## La₄BiSe₃ in Pmmm, No. 47
r2SCAN meta-GGA results
shear modulus: 34 GPa
Young modulus: 87 GPa

## CaPb₃Se₄ in Cmmm, No. 65
r2SCAN+rVV10 results
r2SCAN Boltzmann-transport lattice thermal conductivity κl along the best-conducting direction at 300 K: 1.63 W m⁻¹ K⁻¹

## AgGa(SeO₄)₂ in C2/m, No. 12
HSE06 hybrid DFT results
net magnetic moment μ: 0.00 μB/atom

## Mg₂OS in Pmmn, No. 59
r2SCAN meta-GGA results
E_f: -2.26 eV per atom

## Ni7Ir3 in C2/m
r2SCAN, at 300 K with vibrations results
r2SCAN volume at 300 K including vibrational effects: 11.97 Å³/atom

## Ga₂AlAs₃ in I-4m2, No. 119
HSE06 hybrid DFT results
calculated smallest direct gap: 1.82 eV

## R-diniobium pentoxide in C2/m, No. 12
r2SCAN with the gap of HSE06, with independent particles results
largest principal refractive index in the long-wavelength limit: 2.24
E0 (Wemple-DiDomenico model): 7.6 eV

## BaZnMoF₇ in P2₁/c, No. 14
r2SCAN meta-GGA results
shear modulus: 24 GPa
Young modulus: 63 GPa

## Nb2As3 in C2/m, spin-orbit: if heavy
r2SCAN meta-GGA results
ρel-ph (T = 300 K, lowest-resistivity direction): 61.50 μΩ cm
resistivity anisotropy ρ_max/ρ_min: 2.70
electrical resistivity due to phonon scattering at 77 K in the Ziman approximation, using r2SCAN with any correction for spin-orbit interaction: 13.75 μΩ cm
phonon-limited TCR at 300 K (r2SCAN, including any SOC correction): 0.364 % per K
electron Drude lifetime τD at T = 300 K from r2SCAN, with spin–orbit correction if any: 8.7 fs
r2SCAN plasma energy including any spin-orbit correction: 2.51 eV

## MnFe₆Si in Cmmm, No. 65, (001) facet
r2SCAN meta-GGA results
specific surface energy: 2.46 J/m2

## ThCr2Si2-type SmNi₂As₂, (001) facet, without spin polarization
r2SCAN meta-GGA results
work function Φ: 2.60 eV

## ErCu₂Ga₂ in P4/nmm, No. 129
r2SCAN meta-GGA results
remark: 4f moments left out
net magnetic moment μ: 0.00 μB/atom

## In3GaO6 in R-3
HSE06 hybrid DFT results
mean atomic volume: 12.2 Å³/atom

## AgMg₂InSe₄ in I-42m, No. 121
r2SCAN+rVV10 results
E_f: -0.97 eV per atom

## La₄Mg₃Co₂ in P2/m, No. 10
r2SCAN meta-GGA results
mean atomic volume: 27.4 Å³/atom

## SrPt2 in Fd-3m
r2SCAN meta-GGA results
hyperbolic bandwidth: 0.00 eV
chroma in the L*a*b* color space: 12
CIELAB L*: 82
color coordinate a*: -3
CIELAB b*: 11
lowest principal plasma energy: 4.47 eV

## Ge3Ir2Te3 in R-3
r2SCAN meta-GGA results
bulk elastic modulus: 105 GPa

## LaP₇ in P2₁/c, No. 14
an independent-particle absorption spectrum (r2SCAN, shifted to HSE06's gap) results
calculated blueshift of the optical absorption onset from the electronic band gap: 0.22 eV

## Rh₂Sn₃S₃ in R-3, No. 148
r2SCAN+rVV10 results
shear modulus: 60 GPa
Young modulus: 152 GPa

## LaCrO₄Cl in C2/m, No. 12
r2SCAN+U results
mean atomic volume: 18.2 Å³/atom

## Er₃Pt in Pnma, No. 62, (021) facet
r2SCAN meta-GGA results
work function Φ: 3.29 eV

## AsO₂ (arsenic dioxide) in Pnma, No. 62
r2SCAN+rVV10 results
r2SCAN Boltzmann-transport lattice thermal conductivity κl along the best-conducting direction at 300 K: 4.14 W m⁻¹ K⁻¹

## Fe5Co4 in I4/mmm, (112) surface
r2SCAN meta-GGA results
specific surface energy: 2.81 J/m2

## Sc₂O₂S (scandium oxysulphide) in P-3m1, No. 164
r2SCAN, of the electrons alone, at long wavelengths results
birefringence: 0.008
RI: 2.411